KNaPuCl6 (space group Cm, No. 8), biaxial ε∥ = +3%, (001) plane | PBEsol+SOC | magnetic moment per atom: 0.41 μ_B/atom